First-principles data

| Crystal | System | Functional | Remark | Initial-state O 1s binding energy relative to the average for oxygen in the defect-free film [eV] | O 1s binding energy shift in the initial-state approximation, relative to the same atom without the defect [eV] |
|---|---|---|---|---|---|
| amorphous InGaZnO4 | O atom (bonded to 2 In and 1 Ga; 3.17 Å from the defect) at an O vacancy (charge 0; the missing O was bonded to 2 Ga and 1 Zn; nearest metals Ga at 1.6 Å, Zn at 1.6 Å, Ga at 1.7 Å, Zn at 3.1 Å and In at 3.3 Å) | r²SCAN | not checked against measurements; a learned potential made the glass; with the core hole its sign may differ | 0.34 | -0.23 |